Computed values

compound; space group; theory; formation energy [eV/atom]
IrPb; P6₃/mmc; GGA-PBEsol; 0.30
NaSr₂(SO₄)₂(OH); P3₁21; r²SCAN; -2.20
Co₂IrPd₅Pt₂; P4/mmm; r²SCAN; 0.00
ordered NiCuGa₀.₂₅Al₁.₇₅; P4mm; r²SCAN; -0.43